First-principles data

r²SCAN gives Ga3Al2As4Sb [R3m] (on the lattice of Ga3Al2P4Sb) a computed band gap of 0.6 eV.
PBEsol predicts that Co3NiV2 [Cmmm, #65] (pressurized to 10 GPa) has a lowest optical phonon at the zone centre (negative if imaginary) of 164.0 cm⁻¹.